Q: What does r2SCAN meta-GGA give for In5Al3P7Sb (space group Pm)?
A: The lattice parameter a is 7.136 Å, the length of lattice vector b is 4.121 Å and the c-axis length is 13.62 Å.